First-principles data

With r²SCAN, we obtain for Ca4Al6O12Te (I-43m, cubic) a highest vibration at Γ, without the longitudinal shift of 914 cm⁻¹, a strongest Raman line between 120 and 400 cm⁻¹ of 144 cm⁻¹, a scattering efficiency of the strongest Raman line between 120 and 400 cm⁻¹ of 61.4 10⁻⁹ per cm and steradian, a share of the strongest Raman line between 120 and 400 cm⁻¹ in the spectrum's area of 37 % and a scattering efficiency of all the Raman lines between 120 and 400 cm⁻¹, longitudinal ones aside of 114.0 10⁻⁹ per cm and steradian.
With r²SCAN, we obtain for ScNb3C4 (Pm-3m, cubic) a volume of 11 Å³/atom.
With r²SCAN, we obtain for the (10-11) SrMg2As2 surface (P-3m1, trigonal) an ionization potential of 3.9 eV.
Calculations on CdZn4Se5 (I-4m2) with an independent-particle absorption spectrum (r2SCAN, shifted to HSE06's gap) yield a calculated height of the onset of absorption above the band gap of 0.05 eV.
With r²SCAN, we obtain for PdAuO2 (C2/m, monoclinic) (wavelength: 633, thickness: 10) a share of sunlight that a flat surface absorbs of 61 %, a transmittance of daylight through a film 10 nm thick of 47 %, a width of the hyperbolic range of photon energy of 0.00 eV, a contrast of the reflectance between polarisations at 633 nm of 7 points, a mean absorption of a small sphere in water from 400 to 700 nm of 13.4 μm² per μm³ and a mean absorption of a small sphere in water from 700 to 1350 nm of 8.1 μm² per μm³.
With r²SCAN, we obtain for MgCdSi2P4 (I-4, tetragonal) a density of 3.13 g/cm³, an energy above competing phases of -2 meV/atom and a cohesive energy of 3.62 eV/atom.
Calculations on CaGeO3 (R-3, rhombohedral) with r²SCAN yield a bulk modulus of 159 GPa. In the lab, CaGeO3 (perovskite, Pnma) shows a bulk modulus of 198 GPa (isotropic aggregate).
Calculations on CuGa3P2Se2 (Cmm2, orthorhombic) with HSE06 yield a calculated least direct gap of 1.31 eV, a density of 4.81 g/cm³ and an energy above competing phases of 44 meV/atom.
With r²SCAN, we obtain for the (010) surface of Hg2CdS3 (Imm2) a surface energy of 0.2 J/m2.
With r²SCAN, we obtain for the (2 0 -1) Sc5As2 surface (C2/c, monoclinic) a surface energy of 1.1 J/m2.
Calculations on AlB2 (P6/mmm, hexagonal) with r²SCAN yield a resistivity at 300 K of a square wire 8 nm wide in r2SCAN of 12.4 μΩ cm.
With r²SCAN, we obtain for Cu2MgSiSe3S (Cm, monoclinic) a density of 4.43 g/cm³, an energy above competing phases of 20 meV/atom and a cohesive energy of 3.78 eV/atom.
With r²SCAN, we obtain for LaPr3Al4O12 (R32) a volume of 11 Å³/atom.
Calculations on ScRh4In3 (I4/mmm) with r2SCAN+rVV10 yield a formation energy of -0.7 eV/atom.
Calculations on the (1 1 4) Ti4Cd3 surface (I4/mmm, tetragonal) with PBEsol yield a surface energy of 1.8 J/m2.
With Boltzmann equation in r2SCAN+U, with V's mass set to 146, we obtain for Ga2VO4 (Imma, orthorhombic) (temperature: 300, mass of: V, mass: 146.0) (remark: without scattering by electrons or spins) a mean lattice thermal conductivity at 300 K by the Boltzmann equation in r2SCAN+U, with one element's mass changed of 24.71 W/(m K), a lattice thermal conductivity in its best direction at 300 K by the Boltzmann equation in r2SCAN+U, with one element's mass changed of 26.47 W/(m K), a lattice thermal conductivity in its worst direction at 300 K by the Boltzmann equation in r2SCAN+U, with one element's mass changed of 23.63 W/(m K), a ratio of the best direction's lattice thermal conductivity to the worst's at 300 K by the Boltzmann equation in r2SCAN+U, with one element's mass changed of 1.12, a mean lattice thermal conductivity with one isotope of each element at 300 K by the Boltzmann equation in r2SCAN+U, with one element's mass changed of 24.82 W/(m K) and a lattice thermal conductivity along a at 300 K by the Boltzmann equation in r2SCAN+U, with one element's mass changed of 23.63 W/(m K).